| Formula | Space group | Case | Method | Remark | E_surf [J m⁻²] |
|---|---|---|---|---|---|
| Ag6Mo10O33 | P-1 | (010) surface | DFT-r2SCAN | - | 0.15 |
| Ni3Pt4(11-20) | R3 | - | DFT-PBEsol | - | 2.24 |
| TaNb4Sb4(120) | I4/m | - | DFT-r2SCAN | - | 0.95 |
| Au2Sb3(10-15) | P6_3/mmc | - | r2SCAN+D4 | perhaps lowered by a distortion | 0.49 |
| Ti3Zn3N(100) | Fd-3m | - | r2SCAN+rVV10 | - | 2.41 |
| Y3AlN2(10-11) | P6_3/mmc | - | r2SCAN+rVV10 | - | 1.42 |
| AgInSnS4(001) | Imma | - | r2SCAN+rVV10 | - | 0.62 |
| AgCuAl2S4(132) | I-4 | - | DFT-r2SCAN | - | 0.68 |
| Cs3Bi2I6Cl3(10-12) | P-3m1 | - | r2SCAN+rVV10 | - | 0.17 |
| HfZnAl(100) | Imma | - | DFT-r2SCAN | - | 1.91 |
| alpha-ZrSb2(120) | - | - | DFT-r2SCAN | - | 0.92 |
| Ti6Mn5Al(100) | Immm | - | DFT-r2SCAN | - | 1.81 |
| ThNbGe2(210) | Pnma | - | r2SCAN+rVV10 | - | 1.49 |
| BaLaCuSe3(001) | Pnma | - | r2SCAN+rVV10 | - | 0.71 |
| FeGa | P6/mmm | (20-21) surface | DFT-r2SCAN | - | 1.72 |
| TlSnS3(001) | P-1 | - | DFT-r2SCAN | - | 0.23 |
| Ca7GeTa12O38(02-21) | R3 | - | DFT-r2SCAN | - | 0.91 |
| Cs3(SeH)Se | P21/c | (011) surface | r2SCAN+rVV10 | - | 0.22 |
| In2S5(001) | P2_1/c | - | DFT-r2SCAN | - | 0.04 |
| PbMo6S8(01-12) | R-3 | - | DFT-r2SCAN | - | 0.51 |
| Cu3Sn(001) | Cmcm | - | DFT-r2SCAN | - | 1.01 |
| WSi(211) | P2_13 | - | DFT-r2SCAN | - | 2.63 |
| Dy5Zn3(103) | P4/mmm | - | DFT-r2SCAN | - | 1.14 |
| Na3ZrNbSi3O12(010) | Cc | - | r2SCAN+rVV10 | perhaps lowered by a distortion | 1.50 |